Compound; Symmetry; System; Theory; Remark; Result
ordered Hf0.5Ti0.5V2Mn3; No. 139; -; DFT (r2SCAN); doubtful; "average DOS within approximately ±0.4 eV of the Fermi level 0.654 states/eV per atom; degree of spin polarisation around E_F -6.31 %; highest zone-center phonon frequency of the computed cell 289.2 cm^-1; largest single-site spin moment (m_max) 3.079 μ_B; mixing energy relative to TiV2Mn3 and HfV2Mn3 in the P4/mmm structure 2.555 meV/atom"
Ir2AgAuSn8; I4/mmm; +4.5% shear strain between [001] and [100]; hybrid DFT (HSE06); -; "average DOS within approximately ±0.4 eV of the Fermi level 0.356 states/eV per atom; energy relative to the unstrained structure 3.825 meV/atom; σ_shear 1.124 GPa"
W2RhCuAl8; P312; -; MS-B86bl; -; average DOS within approximately ±0.4 eV of the Fermi level 0.505 states/eV per atom
LaPtGe; Fdd2; -; DFT (PBEsol); -; "average DOS within approximately ±0.4 eV of the Fermi level 0.668 states/eV per atom; highest zone-center phonon frequency of the computed cell 236.5 cm^-1"
ScCoFeGe2; F222; -; DFT (PBEsol); -; average DOS within approximately ±0.4 eV of the Fermi level 0.789 states/eV per atom
Ba6 In2 N1 O1; No. 225; -; DFT-LDA; -; "average DOS within approximately ±0.4 eV of the Fermi level 0.853 states/eV per atom; arithmetic mean of the Voigt and Reuss shear moduli 18.26 GPa; Hill-averaged Young's modulus 47.59 GPa; highest zone-center phonon frequency of the computed cell 315.4 cm^-1; ν (Hill average) 0.303; longitudinal wave velocity of the polycrystalline aggregate 3.367 km s⁻¹"
TaZr2Si3C6; P3m1; -; hybrid DFT (HSE06); doubtful: the average over energy may be far from the value at the Fermi level itself, and can even change the other way; average DOS within approximately ±0.4 eV of the Fermi level 0.206 states/eV per atom
Sb4Al3PAs6; R3m; -; DFT (r2SCAN); -; average DOS within approximately ±0.4 eV of the Fermi level 0.115 states/eV per atom
La3YGePTe2; Pm; -; DFT (PBEsol); -; "average DOS within approximately ±0.4 eV of the Fermi level 0.334 states/eV per atom; highest zone-center phonon frequency of the computed cell 252.6 cm^-1; mixing energy relative to La4GePTe2 and Y4GePTe2 in the P2/m structure 16.57 meV/atom"
Al3Co4Si4; I-43m; -; DFT-LDA; -; average DOS within approximately ±0.4 eV of the Fermi level 0.392 states/eV per atom
B2 ZrRu; -; -; hybrid DFT (HSE06); -; "average DOS within approximately ±0.4 eV of the Fermi level 0.202 states/eV per atom; highest zone-center phonon frequency of the computed cell 232.0 cm^-1"
Hf1 Ni3 Zr2; No. 123; -; DFT (PBEsol); -; "average DOS within approximately ±0.4 eV of the Fermi level 1.068 states/eV per atom; highest zone-center phonon frequency of the computed cell 201.2 cm^-1"
LaPdInGa2; F222; -; HISS; -; average DOS within approximately ±0.4 eV of the Fermi level 0.354 states/eV per atom
Co1 Si3 Ta8; No. 89; -; hybrid DFT (HSE06); -; average DOS within approximately ±0.4 eV of the Fermi level 0.453 states/eV per atom
Al2 In4 N3 Sb3; No. 156; -; DFT-LDA; -; average DOS within approximately ±0.4 eV of the Fermi level 0.235 states/eV per atom
W3Mo6MnCr2; Imm2; -; DFT-LDA; -; average DOS within approximately ±0.4 eV of the Fermi level 0.806 states/eV per atom
Ni4Ga4SiGe; C2/m; -; DFT-LDA; -; average DOS within approximately ±0.4 eV of the Fermi level 0.299 states/eV per atom
Pt1 Sb2 Zr6; No. 189; -; DFT (r2SCAN); -; average DOS within approximately ±0.4 eV of the Fermi level 0.661 states/eV per atom
Al3 Fe1 Pd2; No. 164; -; hybrid DFT (HSE06); not the ground state; "average DOS within approximately ±0.4 eV of the Fermi level 0.242 states/eV per atom; degree of spin polarisation around E_F -14.29 %; largest single-site spin moment (m_max) 2.758 μ_B"
ordered ZrSe0.25S0.75; No. 107; -; optB88-vdW; -; average DOS within approximately ±0.4 eV of the Fermi level 0.634 states/eV per atom
rock salt LuSe; -; -; DFT-LDA; -; average DOS within approximately ±0.4 eV of the Fermi level 0.458 states/eV per atom
As3 Sb1 Sc6 Se2; No. 5; -; r2SCAN+SOC; -; average DOS within approximately ±0.4 eV of the Fermi level 0.359 states/eV per atom
ordered Mg0.5Cd1.5Pd3Si; No. 160; -; DFT (PBEsol); -; "average DOS within approximately ±0.4 eV of the Fermi level 0.282 states/eV per atom; arithmetic mean of the Voigt and Reuss shear moduli 56.94 GPa; Hill-averaged Young's modulus 151.0 GPa; highest zone-center phonon frequency of the computed cell 423.3 cm^-1; ν (Hill average) 0.326; longitudinal wave velocity of the polycrystalline aggregate 4.911 km s⁻¹"
Al2 Ir1 Pt2; No. 12; -; DFT (r2SCAN); -; "average DOS within approximately ±0.4 eV of the Fermi level 0.227 states/eV per atom; highest zone-center phonon frequency of the computed cell 410.4 cm^-1"